DFT results

Within r2SCAN+U, Ba1 Ca3 Ni4 O32 S8 [C2] is found to have a calculated band gap of 4.31 eV.
Au2 S2 Sb1 [C2/m] was studied in an optimally tuned hybrid with spin-orbit coupling, where its calculated band gap equals 1.39 eV.
Within GW (G₀W₀@r2SCAN), ZnWO4 [P2/c] (start: r²SCAN) is found to have a calculated band gap of 4.61 eV.
As8 In7 Os1 S32 [C2] was studied in r²SCAN, where its calculated band gap equals 0.56 eV.